First-principles data

r2SCAN+rVV10 gives RbTa7Mo2N10 (P-6m2) a bulk modulus of 301 GPa. r2SCAN meta-GGA predicts that TlHfO(AsO4) (P41) has a calculated band gap of 4.70 eV. r2SCAN meta-GGA gives the (11-20) face of trizinc tellurate (R-3) an ionization potential of 6.70 eV. r2SCAN+rVV10 gives Sr3Rh3Zn (Cmcm) a shear modulus of 28 GPa and a Young's modulus of 74 GPa.